[ωB97M-V/SMD//B3LYP-D4 with no outer waters] aqueous [WO2(C2H4NO2)(C2H5NO2)(OH)], distorted octahedral, singlet, ligand bound by 1 amine N and 2 carboxyl O, protonated at amine N; ligand, in any protonation state: glycinate: minimum Wiberg bond order between W and a carboxyl O of the ligand = 0.29, WBI_max for W–O(carboxyl) = 0.51, Wiberg bond index between W and the amine N of the ligand = 0.28, minimum Wiberg index of the W=O bonds = 1.62, maximum W–O(oxo) Wiberg bond index (WBI) = 1.67, WBI of the W–O(hydroxide) bond = 0.81